{"compound": "amorphous InGaZnO4 generated with a cooling rate of 3 K/ps", "system": "O atom (neighbours Ga at 1.86 Å (which has 4 O), Ga at 1.99 Å (5 O), In at 2.23 Å (5 O), In at 2.28 Å (5 O); 2.23 Å from the defect) at an O vacancy holding one H (charge -1; as H on metal; the missing O was bonded to 3 In; nearest metals In at 1.6 Å, In at 2.1 Å, In at 2.2 Å, Ga at 2.9 Å and Ga at 3.5 Å)", "method": "LAK on r²SCAN geometries", "remark": "such values missed their lab check; a learned potential made the glass; metals trap two of the electrons, and in HSE06 such forms are almost never as stable as charge +1", "NQCC C_Q for ¹⁷O [MHz]": -2.97, "quadrupolar asymmetry": 0.66}